We ran LAK on r²SCAN geometries on an O atom (bonded to 2 In and 2 Zn; 3.02 Å from the defect) at interstitial H (charge +1; as a hydroxyl; nearest metals In at 2.5 Å, Zn at 2.5 Å, Zn at 2.5 Å, Zn at 2.7 Å and In at 2.8 Å) in amorphous phase of In-Ga-Zn-O with 1:1:4 cation stoichiometry (remark: such values missed their lab check; a learned potential made the glass; includes a lasting rearrangement of the glass) and found that its nuclear quadrupole coupling constant C_Q of ¹⁷O is -2.45 MHz.
When gaseous 2-C4F6 (name: hexafluoro-2-butyne) is calculated with ωB97M-V//ωB97X-D3(BJ) (remark: not checked against measurements; unsure, as CCSD(T) disagrees), the anion VDE is 2.53 eV.
We ran ωB97X-D3(BJ) on gaseous TaCl4(NMe2)⁺ (doublet, cation of: tetrachloro(dimethylamido)tantalum) and found that its largest Cl–Ta–N bond angle is 125 °.
When the reaction CH3S* + H* → MeSH at a full inhibitor layer of methanethiol (bound by MeSH + OH* → CH3S* + H2O; 4.5 per nm²) on a-Al2O3 slab with 7.2 surface OH per nm² (1.11 nm² cell) is calculated with transition-state theory on r²SCAN+rVV10 (remark: this method missed its lab check on layers' densities and losses; an unconfirmed saddle; one patch of a glass that a learned potential made; the slab has a lower form; with estimated vibrations), the Ea(forward, 250 °C) in the Arrhenius rate law is 1.01 eV, the log₁₀(Af/s⁻¹) at 250 °C is 13.5, the lg(k_forward/s⁻¹) at 250 °C is 3.7 and the log10 of the backward rate constant (s⁻¹) at 250 °C is 10.8.